| crystal | space group | method | result |
|---|---|---|---|
| tetragonal Rb3Ca2Br6F | I4/mmm | r2SCAN+rVV10 | hole eff. mass (ab plane) 6.1 m_e; mh* (∥ c) 4.3 m_e |
| Zn2NCl | I-42d | DFT (r2SCAN) | hole eff. mass (ab plane) 1.1 m_e; mh* (∥ c) 1.5 m_e |
| tetragonal cobalt iron protactinium oxide CoFePaO6 | P42nm | r2SCAN+U | hole eff. mass (ab plane) 1.1 m_e; mh* (∥ c) 3.1 m_e |
| monoclinic C14H9CuNO5 | P21 | r2SCAN+rVV10 | hole effective mass along the b axis 26 m_e |
| Li5Fe2(CO3)2(PO4)2 | P1 | r2SCAN+U | effective hole mass parallel to a 5.9 m_e |
| orthorhombic radium copper oxide RaCu3O4 | Cmmm | DFT (r2SCAN) | hole effective mass along the b axis 0.49 m_e; effective hole mass parallel to a 0.70 m_e |
| monoclinic indium bromide In4Br7 | C2/c | r2SCAN+rVV10 | effective mass of holes at 29° to the bc-plane normal 3.4 m_e; hole effective mass along the b axis 3.7 m_e; effective hole mass 7° away from the [10−1] direction 5.0 m_e |
| tetragonal rubidium sodium technetium oxide RbNaTcO4 | I-4 | DFT (r2SCAN) | hole eff. mass (ab plane) 9.5 m_e |
| triclinic zinc indium chloride ZnInCl3 | P1 | r2SCAN+rVV10 | mh* (19° from c*) 1.9 m_e; effective hole mass 25° away from the [1−10] direction 3.2 m_e; effective hole mass 20° away from the [110] direction 6.6 m_e |
| triclinic C26H32N4NiO4P2S4 | P-1 | r2SCAN+rVV10 | effective hole mass parallel to a 31 m_e |
| orthorhombic cesium rubidium manganese fluoride CsRbMnF5 | Pmmm | r2SCAN+U | effective hole mass parallel to a 1.0 m_e |
| monoclinic lithium uranium tin sulfide Li3USn2S6 | C2/m | DFT (r2SCAN) | hole effective mass at 6° from the a axis 0.35 m_e; hole effective mass along the b axis 0.78 m_e; mh* (6° from c*) 3.1 m_e |
| orthorhombic intermetallic YTaPd2Sn2 | Pmn21 | DFT (r2SCAN) | hole effective mass along the b axis 0.47 m_e; mh* (∥ c) 0.78 m_e; effective hole mass parallel to a 1.9 m_e |
| monoclinic cesium chromium sulfide CsCr3S5 | C2/m | DFT (r2SCAN) | hole mass 3° off the c-axis 1.7 m_e; hole effective mass along the b axis 4.2 m_e; effective mass of holes at 3° to the bc-plane normal 6.6 m_e |
| monoclinic cesium strontium vanadium iodide CsSrVI6 | C2 | r2SCAN+U+rVV10 | hole effective mass at 13° from the a axis 2.6 m_e; mh* (13° from c*) 8.1 m_e; hole effective mass along the b axis 9.2 m_e |
| orthorhombic iron aluminum titanium oxide FeAlTiO5 | Cmc21 | r2SCAN+U | hole effective mass along the b axis 2.3 m_e; effective hole mass parallel to a 3.9 m_e; mh* (∥ c) 9.3 m_e |